DFT results

At the DFT (r2SCAN) level, the neutral O self-interstitial (O(i)) in Ti5Sn3O (P6_3/mcm) (36-atom supercell) shows a mean density of states in a window of roughly ±0.4 eV centred on EF of 0.614 states/eV per atom.
According to DFT (PBEsol), a S-for-N substitution (S(N)) in Zr5Al3N (P6_3/mcm) (1 of 4 replaced) has a mean density of states in a window of roughly ±0.4 eV centred on EF of 0.716 states/eV per atom.
According to DFT (r2SCAN), a neutral Ag-on-Mo antisite (Ag(Mo)) (site 3 of 3) in Mo7Ag (P4/mmm) (32-atom supercell) has a mean density of states in a window of roughly ±0.4 eV centred on EF of 0.807 states/eV per atom.
At the DFT (r2SCAN) level, a neutral H interstitial (H(i)) in Ti2NiAl (P4/mmm) (32-atom supercell) shows a mean density of states in a window of roughly ±0.4 eV centred on EF of 0.974 states/eV per atom.
At the DFT (r2SCAN) level, a Cd-for-Cu substitution (Cd(Cu)) (next to 2 Co, 6 Cu and 6 Ti) in Ti4CoCu3 (P4mm) (1 of 12 replaced) shows a mean density of states in a window of roughly ±0.4 eV centred on EF of 0.829 states/eV per atom.
According to DFT (r2SCAN), a Ba-for-Ca substitution (Ba(Ca)) (4-fold site) in Ca5Ga3 (Fmmm) (1 of 20 replaced) has a mean density of states in a window of roughly ±0.4 eV centred on EF of 0.714 states/eV per atom.
At the DFT (PBEsol) level, a Ge-for-Ti substitution (Ge(Ti)) in Cr3Si-type Ti3Pt (1 of 24 replaced) shows a mean density of states in a window of roughly ±0.4 eV centred on EF of 1.125 states/eV per atom.
At the r²SCAN-L level, WRuNi2Si5 (C2) shows a mean density of states in a window of roughly ±0.4 eV centred on EF of 0.363 states/eV per atom.
At the DFT (r2SCAN) level, LaYPd6 (P4/mmm) shows a mean density of states in a window of roughly ±0.4 eV centred on EF of 0.353 states/eV per atom.
According to HISS, Ta substituting for Cd in CdO (Fm-3m) (1 in 16) has a mean density of states in a window of roughly ±0.4 eV centred on EF of 0.072 states/eV per atom.
According to hybrid DFT (HSE06), a Pt-for-Ni substitution (Pt(Ni)) in ScTiNi2 (P4/mmm) (12.5% Pt substitution) has a mean density of states in a window of roughly ±0.4 eV centred on EF of 0.557 states/eV per atom.
At the vdW-DF2 level, an Au-for-Pt substitution (Au(Pt)) (site 1 of 7) in Ru5Pt7 (Cm) (1 of 21 replaced) shows a mean density of states in a window of roughly ±0.4 eV centred on EF of 1.075 states/eV per atom.
According to AM05, AuIn2 (I4/mcm) has a mean density of states in a window of roughly ±0.4 eV centred on EF of 0.368 states/eV per atom.
According to HISS, the neutral Pd self-interstitial (Pd(i)) in YPt2Pd (P4/mmm) (32-atom supercell) has a mean density of states in a window of roughly ±0.4 eV centred on EF of 0.321 states/eV per atom.
At the DFT (PBEsol) level, a neutral Cu vacancy in Pd2CuSn (P4/mmm) (32-atom cell) shows a mean density of states in a window of roughly ±0.4 eV centred on EF of 0.367 states/eV per atom.
According to DFT (r2SCAN), a Zr-for-Pb substitution (Zr(Pb)) in PbO2 (lead(IV) oxide) (Pnma) (1 of 8 replaced) (remark: doubtful: the average over energy may be far from the value at the Fermi level itself, and can even change the other way) has a mean density of states in a window of roughly ±0.4 eV centred on EF of 0.241 states/eV per atom.
According to DFT-LDA, Y2RhGa6 (P-3) has a mean density of states in a window of roughly ±0.4 eV centred on EF of 0.556 states/eV per atom.
According to SG4, Sn substituting for In in Pd3Cu2In (C2/m) (1 in 6) has a mean density of states in a window of roughly ±0.4 eV centred on EF of 0.313 states/eV per atom.
At the r²SCAN+D3(BJ)-ATM level, Au3Ag7Al (P3) shows a mean density of states in a window of roughly ±0.4 eV centred on EF of 0.267 states/eV per atom.
At the hybrid DFT (HSE06) level, a neutral Al-site vacancy (V(Al)) in Ca2Rh3Al (R-3m) (24-atom supercell) shows a mean density of states in a window of roughly ±0.4 eV centred on EF of 0.389 states/eV per atom.
At the TM level, a neutral O interstitial (O(i)) in Mg6RhAg2 (P-3m1) (36-atom supercell) shows a mean density of states in a window of roughly ±0.4 eV centred on EF of 0.361 states/eV per atom.
According to HSE12s, In substituting for Au in Ca2Pd3AuSi4 (P-4m2) (1 in 4) has a mean density of states in a window of roughly ±0.4 eV centred on EF of 0.353 states/eV per atom.
At the HISS level, a Zn-for-In substitution (Zn(In)) (10-fold site) in Ag4In5 (C2/m) (1 of 15 replaced) shows a mean density of states in a window of roughly ±0.4 eV centred on EF of 0.254 states/eV per atom.
At the hybrid DFT (HSE06) level, Ca2Pt3PdZn4 (C222) shows a mean density of states in a window of roughly ±0.4 eV centred on EF of 0.245 states/eV per atom.
According to r²SCAN-L, CaCu2Zn9 (P6/mmm) has a mean density of states in a window of roughly ±0.4 eV centred on EF of 0.255 states/eV per atom.
According to DFT (PBEsol), Hf2ZrC2N (P3m1) has a mean density of states in a window of roughly ±0.4 eV centred on EF of 0.178 states/eV per atom.
According to r²SCAN+rVV10, the neutral Pd self-interstitial (Pd(i)) in Sr2PdIn2Sn4 (I4/mmm) (36-atom supercell) has a mean density of states in a window of roughly ±0.4 eV centred on EF of 0.444 states/eV per atom.
According to DFT (PBEsol), a neutral Sc-site vacancy (V(Sc)) (next to 3 As and 3 S) in Sc6As3SeS2 (C2/m) (36-atom supercell) has a mean density of states in a window of roughly ±0.4 eV centred on EF of 0.309 states/eV per atom.
At the DFT (r2SCAN) level, a neutral Ga-on-Si antisite (5-fold site) in La2Ir4GaSi3 (P-4m2) (30-atom cell) shows a mean density of states in a window of roughly ±0.4 eV centred on EF of 0.518 states/eV per atom.
According to DFT-LDA, the neutral Sr self-interstitial (Sr(i)) in Ba3SrPt3 (R-3) (28-atom supercell) has a mean density of states in a window of roughly ±0.4 eV centred on EF of 0.467 states/eV per atom.
According to AM05, a neutral H interstitial (H(i)) in Mg9InSn2 (P4/mmm) (24-atom supercell) (remark: doubtful) has a mean density of states in a window of roughly ±0.4 eV centred on EF of 0.346 states/eV per atom.
According to BEEF-vdW, B2 CoAl (Pm-3m) has a mean density of states in a window of roughly ±0.4 eV centred on EF of 0.523 states/eV per atom.